DFT results

Compound	Symmetry	Case	Method	Remark	First (lowest) phonon-scattering resonance frequency, from phase shifts, whether sharp or broad [THz]
C	Fd-3m	As on C's site, charge +1	r²SCAN + T-matrix	not checked against measurements	9.3
α-Al2O3	R-3c	Fe on Al's site, charge +2, 3 unpaired electrons	PBEsol (partly with r²SCAN force constants) + T-matrix	not checked against measurements; the defect's scattering is probably a little low; a charged defect's resonance can depend on the cell's size; leaves out scattering by the defect's spin or reorientation	10
aluminum antimonide (AlSb)	F-43m, No. 216	Hf_Al defect, defect charge of +1	PBEsol (partly with r²SCAN force constants) + T-matrix	not checked against measurements; the defect's scattering is probably a little low; a charged defect's resonance can depend on the cell's size	1.2
rutile SnO2	P42/mnm	C on O's site, charge -1, 1 unpaired electron	r²SCAN + T-matrix	not checked against measurements; the defect's scattering is probably a little low; a charged defect's resonance can depend on the cell's size; leaves out scattering by the defect's spin or reorientation	4.7
diamond cubic Si	Fd-3m	Co on Si's site, neutral, 1 unpaired electron	PBEsol (partly with r²SCAN force constants) + T-matrix	not checked against measurements; leaves out scattering by the defect's spin or reorientation; rough, as its electronic state depends on the k-points	1.7
4H-silicon carbide	-	Rh_Si defect, 4H, Si(h) site, q = +1	HSE06 (partly with r²SCAN force constants) + T-matrix	not checked against measurements; the defect's scattering is probably a little low; a charged defect's resonance can depend on the cell's size; from a small supercell, whose images affect the defect strongly	4.5
wurtzite beryllium oxide	-	P_O defect, defect charge of -1	r²SCAN + T-matrix	not checked against measurements; the defect's scattering is probably a little low; a charged defect's resonance can depend on the cell's size; the change in the bonds probably reaches beyond the atoms calculated	7.7
beta-Ga2O3	C2/m	Zr on Ga's site, octahedral Ga site, charge +1	PBEsol (partly with r²SCAN force constants) + T-matrix	not checked against measurements; the defect's scattering is probably a little low; a charged defect's resonance can depend on the cell's size	2.8
wurtzite gallium nitride	-	Pb_Ga defect, defect charge of -1	r²SCAN + T-matrix	not checked against measurements; the defect's scattering is probably a little low; a charged defect's resonance can depend on the cell's size	2.1
β-silicon nitride	P6₃/m, No. 176	Auᵢ defect, defect charge of +1	HSE06 (partly with r²SCAN force constants) + T-matrix	not checked against measurements; the defect's scattering is probably a little low; a charged defect's resonance can depend on the cell's size; this method makes the pure crystal's conductivity far too high	1.5
bixbyite indium(III) oxide	Ia-3, No. 206	Na_In defect, In site with C2 symmetry, charge state -2	PBEsol (partly with r²SCAN force constants) + T-matrix	not checked against measurements; the defect's scattering is probably a little low; a charged defect's resonance can depend on the cell's size; the change in the bonds probably reaches beyond the atoms calculated	4.6
diamond-cubic Ge	Fd-3m	Nb on Ge's site, neutral, 1 unpaired electron, Nb relaxed off the site, like an interstitial beside a vacancy	HSE06 (partly with r²SCAN force constants) + T-matrix	not checked against measurements; leaves out scattering by the defect's spin or reorientation; rough, as its electronic state depends on the k-points	1.8
monoclinic hafnia	P2₁/c, No. 14	As_O defect, O site with CN = 3, charge q = +5, As off-site after optimization, akin to a close interstitial–vacancy pair	HSE06 (partly with r²SCAN force constants) + T-matrix	not checked against measurements; the defect's scattering is probably a little low; a charged defect's resonance can depend on the cell's size; the host's anharmonic force constants fit less well than usual	1.9
MgO	Fm-3m	interstitial Cu, charge +1	PBEsol (partly with r²SCAN force constants) + T-matrix	not checked against measurements; the defect's scattering is probably a little low; a charged defect's resonance can depend on the cell's size; rough, as an atom is too loosely held to be harmonic	1.1
zinc-blende ZnTe	-	B on Zn's site, charge +1	r²SCAN + T-matrix	not checked against measurements; the defect's scattering is probably a little low; a charged defect's resonance can depend on the cell's size	2.5
zinc-blende GaAs	F-43m	interstitial Au, charge +1	HSE06 (partly with r²SCAN force constants) + T-matrix	not checked against measurements; the defect's scattering is probably a little low; a charged defect's resonance can depend on the cell's size; rough, as an atom is too loosely held to be harmonic	0.98
argutite (germania)	-	Mgᵢ defect, defect charge of +2	r²SCAN + T-matrix	not checked against measurements; the defect's scattering is probably a little low; a charged defect's resonance can depend on the cell's size	3.8
wurtzite aluminum nitride	P6₃mc, No. 186	K_Al defect, defect charge of -2	HSE06 (partly with r²SCAN force constants) + T-matrix	not checked against measurements; the defect's scattering is probably a little low; a charged defect's resonance can depend on the cell's size	3.9
indium gallium zinc oxide (ZnInGaO₄)	R3m, No. 160	Au_Ga defect, ordered host, defect in charge state 0	HSE06 (partly with r²SCAN force constants) + T-matrix	not checked against measurements; the real, disordered material conducts heat much less well	1.7
hexagonal indium nitride	-	As_N defect, electrically neutral	r²SCAN + T-matrix	not checked against measurements	2.0
zinc-blende AlP	F-43m	O on P's site, charge +1, O relaxed off the site	r²SCAN + T-matrix	not checked against measurements; the defect's scattering is probably a little low; a charged defect's resonance can depend on the cell's size	6.5
zinc-blende boron phosphide	F-43m, No. 216	Ge_B defect, defect charge of +1	r²SCAN + T-matrix	not checked against measurements	5.1
BN	F-43m	interstitial Fe, charge -1, 1 unpaired electron	HSE06 (partly with r²SCAN force constants) + T-matrix	not checked against measurements; the defect's scattering is probably a little low; a charged defect's resonance can depend on the cell's size; leaves out scattering by the defect's spin or reorientation; from a small supercell, whose images affect the defect strongly	3.9
wurtzite ZnO	P63mc	Be on Zn's site, neutral	PBEsol (partly with r²SCAN force constants) + T-matrix	not checked against measurements	5.3